When interstitial Si in zinc-blende SiC (3C polytype, +4 charge state, T_d symmetry) is calculated with RPBE at r2SCAN's lattice, the mean distance from Si to 4 C neighbours (for the defect's Si) is 1.833 Å.